Calculations on Y4Hf4Zn7Cd in C2/m (far pair) with r2SCAN+SOC yield a DOS within ~0.4 eV of EF of 0.630 states/eV per atom.
With LDA (VWN), we obtain for the (100) surface of EuCu2Si2 in I4/mmm (4.0 Å film) a DOS within ~0.2 eV of EF of 0.930 states/eV per atom, a spin polarization near EF of 36.01 % and a maximum site-projected spin moment of 6.747 μ_B.
Calculations on intermetallic BaNi3 in R-3m with PBEsol+DMFT yield a largest screened d-shell local moment in the paramagnetic phase of 0.296 μ_B, a highest instantaneous on-site magnetic moment of the d electrons of 1.000 μ_B and a QP mass enhancement of 2.017.
With r2SCAN meta-GGA, we obtain for the (110) surface of NbW2Mo8 in C2/m (8.3 Å film) a DOS within ~0.2 eV of EF of 0.851 states/eV per atom.